Simulation summary

| Formula | Case | Functional | Remark | Result |
|---|---|---|---|---|
| 12.5 cat.% Gd + 6.25 cat.% Ge co-doped tetragonal HfO2 (P42/nmc) with compensating O vacancies on 3.12% of O sites | unstressed, disorder represented by a single Hf26Gd4Ge2O62 quasirandom cell | r²SCAN+rVV10 | the tetragonal cell is distorted, and is tetragonal only on average | effective coordination number of gadolinium 7.6; average first-shell bond length of Gd 2.355 Å; effective coordination number of hafnium 6.6; average first-shell bond length of Hf 2.134 Å; effective coordination number of germanium 4.0; average first-shell bond length of Ge 1.786 Å |
| Pca2_1 Hf0.5Zr0.5O2:(Gd,Ga) with 3.12% Gd and 3.12% Ga on the cation sublattice and 1.56% charge-compensating V_O on the O sublattice | unstressed, disorder represented by a single Hf15Zr15GdGaO63 quasirandom cell | r²SCAN+rVV10 | - | effective coordination number of gadolinium 6.8; average first-shell bond length of Gd 2.290 Å; effective coordination number of hafnium 6.7; average first-shell bond length of Hf 2.132 Å; effective coordination number of zirconium 6.6; average first-shell bond length of Zr 2.140 Å |
| t-phase HfO2 (P42/nmc) with 6.25% Gd (cation-site basis) and 1.56% compensating O vacancies (O-site basis) | epitaxial constraint: polar phase (111), biaxial strain -3%, orientation of lowest energy for this phase, 1 SQS, Hf30Gd2O63 | r²SCAN+rVV10 | the tetragonal cell is distorted, and is tetragonal only on average | effective coordination number of gadolinium 7.4; average first-shell bond length of Gd 2.335 Å; effective coordination number of hafnium 6.3; average first-shell bond length of Hf 2.118 Å; effective coordination number of oxygen 3.3; average first-shell bond length of O 2.128 Å |
| monoclinic (P21/c) ZrO2 with Gd on 12.5% of the cation sites and compensating vacancies on 3.12% of the O sites | clamped to the polar phase's (111) plane at +2% biaxial strain, in its own lowest orientation, one quasi-random Zr28Gd4O62 cell | r²SCAN+rVV10 | - | effective coordination number of gadolinium 6.7; average first-shell bond length of Gd 2.316 Å; effective coordination number of zirconium 6.5; average first-shell bond length of Zr 2.135 Å; effective coordination number of oxygen 3.3; average first-shell bond length of O 2.146 Å |
| Gd/Ta-codoped Hf0.5Zr0.5O2 in the antipolar Pbca phase, 12.5 cation% Gd and 12.5 cation% Ta | unstressed, disorder represented by a single Hf12Zr12Gd4Ta4O64 quasirandom cell | r²SCAN+rVV10 | - | effective coordination number of gadolinium 6.8; average first-shell bond length of Gd 2.285 Å; effective coordination number of hafnium 6.8; average first-shell bond length of Hf 2.139 Å; effective coordination number of zirconium 6.8; average first-shell bond length of Zr 2.150 Å |
| Gd-doped polar orthorhombic ZrO2 (Pca2₁) with Gd on 6.25% of cation sites and charge-compensating vacancies on 1.56% of O sites | (001) thin film under +1% biaxial strain, one quasirandom Zr30Gd2O63 supercell | r²SCAN+rVV10 | - | effective coordination number of gadolinium 6.9; average first-shell bond length of Gd 2.333 Å; effective coordination number of zirconium 6.6; average first-shell bond length of Zr 2.149 Å; effective coordination number of oxygen 3.3; average first-shell bond length of O 2.155 Å |
| P21/c-phase Hf0.5Zr0.5O2 with 3.12% of cation sites Y, 3.12% of cation sites Gd and 1.56% of O sites vacant to compensate charge | unstressed, disorder represented by a single Hf15Zr15YGdO63 quasirandom cell | r²SCAN+rVV10 | - | effective coordination number of gadolinium 6.7; average first-shell bond length of Gd 2.289 Å; effective coordination number of oxygen 3.4; average first-shell bond length of O 2.137 Å |
| Gd-doped polar orthorhombic HfO2 (Pca2₁) with Gd on 12.5% of cation sites and charge-compensating vacancies on 3.12% of O sites | (001) thin film under +2% biaxial strain, one quasirandom Hf28Gd4O62 supercell | r²SCAN+rVV10 | - | effective coordination number of gadolinium 6.7; average first-shell bond length of Gd 2.335 Å; effective coordination number of hafnium 6.4; average first-shell bond length of Hf 2.133 Å; effective coordination number of oxygen 3.3; average first-shell bond length of O 2.147 Å |
| P21/c-phase Hf0.5Zr0.5O2 with 6.25% of cation sites Gd, 3.12% of cation sites Si and 1.56% of O sites vacant to compensate charge | unstressed, disorder represented by a single Zr15Hf14Gd2SiO63 quasirandom cell | r²SCAN+rVV10 | - | effective coordination number of gadolinium 6.5; average first-shell bond length of Gd 2.283 Å; effective coordination number of hafnium 6.5; average first-shell bond length of Hf 2.120 Å; effective coordination number of zirconium 6.5; average first-shell bond length of Zr 2.133 Å |
| 12.5 cat.% Gd + 6.25 cat.% Ti co-doped tetragonal HfO2 (P42/nmc) with compensating O vacancies on 3.12% of O sites | unstressed, disorder represented by a single Hf26Gd4Ti2O62 quasirandom cell | r²SCAN+rVV10 | the tetragonal cell is distorted, and is tetragonal only on average; nearer to cubic than to tetragonal | effective coordination number of gadolinium 7.7; average first-shell bond length of Gd 2.366 Å; effective coordination number of hafnium 6.7; average first-shell bond length of Hf 2.134 Å; effective coordination number of titanium 5.0; average first-shell bond length of Ti 1.944 Å |
| t-phase ZrO2 (P42/nmc) with 12.5% Gd (cation-site basis) and 3.12% compensating O vacancies (O-site basis) | unstressed, disorder represented by a single Zr28Gd4O62 quasirandom cell | r²SCAN+rVV10 | - | effective coordination number of gadolinium 7.8; average first-shell bond length of Gd 2.361 Å; effective coordination number of zirconium 6.7; average first-shell bond length of Zr 2.153 Å; effective coordination number of oxygen 3.5; average first-shell bond length of O 2.173 Å |
| t-phase Hf0.5Zr0.5O2 (P42/nmc) with 6.25% Gd (cation-site basis) and 1.56% compensating O vacancies (O-site basis) | epitaxial constraint: polar phase (111), biaxial strain -2%, orientation of lowest energy for this phase, 1 SQS, Hf15Zr15Gd2O63 | r²SCAN+rVV10 | the tetragonal cell is distorted, and is tetragonal only on average | effective coordination number of gadolinium 7.8; average first-shell bond length of Gd 2.346 Å; effective coordination number of hafnium 6.4; average first-shell bond length of Hf 2.117 Å; effective coordination number of zirconium 6.6; average first-shell bond length of Zr 2.149 Å |